First-principles data

Crystal & Space group & Case & Method & Result \\
\hline
InGa2PAs2 & Imm2, no. 44 & sulfur atom occupying an arsenic lattice site, with 25% sulfur & DFT (LDA) & calculated HOMO-LUMO gap 0.000 eV \\
ordered In0.2Al0.8Sb & Cm, no. 8 & sulfur atom occupying an antimony lattice site (site 5 of 5), substituted fraction x = 1/15 & DFT-HSE06 & calculated widest DOS gap near the Fermi level EF 0.516 eV; calculated HOMO-LUMO gap 0.000 eV \\
ScVSi2 & Pmn21, no. 31 & (1 0 0) facet, 5.4 Å slab & DFT-PBE & specific surface energy 1.63 J m-2 \\
NbWSe2Te2 & P-6m2 & neutral Se vacancy, 24-atom cell & rVV10 & mean outward relaxation of the nearest neighbours around the defect -0.049 Å; largest atomic shift in the host crystal 0.059 Å \\
Ti3MoSi3Ge & Pmm2 & under -2.4% of biaxial strain in the (001) plane (on the ordered crystal's own axes) & DFT-PBE & average DOS within approximately ±0.4 eV of the Fermi level 0.628 states/eV per atom \\
Sb3GaSe4Te2 & Cm, no. 8 & - & DFT (LDA) & average DOS within approximately ±0.2 eV of the Fermi level 0.099 states/eV per atom; G_VRH 17.33 GPa; Hill-averaged Young's modulus 45.52 GPa; Poisson's ratio from the Hill-averaged bulk and shear moduli 0.313 \\
ordered W0.5Mo0.5SSe & Cm, no. 8 & nanosheet, 2-layer & DFT-PBEsol & EA 4.06 eV \\
ordered In0.75Ga0.25N & Cm, no. 8 & (0 1 0) facet, 8.6 Å slab & PET-OMat-S (machine-learned potential) & specific surface energy 1.25 J m-2 \\